{"formula": "trigonal Sn₃S₂Se₂Te₂", "sg": "No. 156", "case": "fixed Pt₃S₂Se₂Te₂ cell", "xc": "HSE06+D3(BJ)", "remark": "doubtful: it relaxed to a cell whose proportions differ from the given one's by over 8%", "calculated bandgap energy [eV]": 0.0}
{"formula": "rhombohedral PbSnSSe", "sg": "No. 160", "case": "pressurized to 1.5 GPa", "xc": "r²SCAN", "remark": "doubtful: the gap is so narrow that the bands may be crossed or inverted", "calculated bandgap energy [eV]": 0.1}